DFT results

Formula  System  Theory  Remark  Result
H/Si(110) with one H atop every surface Si atom  one impact of a neutral 25 eV Ar atom, θ = 0°, impact point 0.1 Å from the uppermost Si atom, impact parameter 0.91 Å to an H at +1.2 Å and 0.10 Å to an Si at 0 Å relative to the top, Ts = 0 K, depth positive below the highest host atom, negative above  r2SCAN molecular dynamics  one trajectory, not a mean  distance from the projectile to its nearest atom (at 58.4 fs) 2.52 Å; distance from the projectile to its nearest atom (at 92 fs) 3.01 Å; distance from the projectile to its nearest atom (at 153.1 fs) 2.52 Å; distance from the projectile to its nearest atom (at 189.8 fs) 2.51 Å; distance from the projectile to its nearest atom (at 227.1 fs) 2.59 Å; distance from the projectile to its nearest atom (at 292.1 fs) 3.10 Å
α-quartz SiO2(0001) with 9.7 geminal silanols per nm², after 6.3 exchanges per nm² of OH for F  one impact of a neutral 25 eV Ar atom, incident along the normal, on a line that passes 0.42 Å from F at the top and 1.70 Å from H 0.1 Å below the top, slab at 0 K, depths below the host's highest atom, negative above it  r2SCAN molecular dynamics  one trajectory, not a mean  distance from the projectile to its nearest atom (at 71.2 fs) 2.24 Å; distance from the projectile to its nearest atom (at 111.7 fs) 2.38 Å; distance from the projectile to its nearest atom (at 152.2 fs) 2.08 Å; distance from the projectile to its nearest atom (at 233.2 fs) 3.18 Å; distance from the projectile to its nearest atom (at 273.7 fs) 3.52 Å